Crystal, Symmetry, System, Method, Remark, Result
ordered WSe1.75Te0.25, "Cm, #8", -, PBE+D3(BJ), -, shortest bond length from W to its first coordination sphere 2.533 angstrom; distance from tungsten to the furthest atom in its first coordination sphere 2.710 angstrom
Pb3SnTi2O9, Pm, -, DFT (PBEsol), doubtful, average electron effective mass 2.85 m_e
H4CoO2BrCl, "Cm, #8", NM calculation, TPSS, -, volume 12.8 Å³ per atom
IrZr, Pm-3m, -, DFT (PBEsol), -, formation energy from the elements -0.76 eV atom⁻¹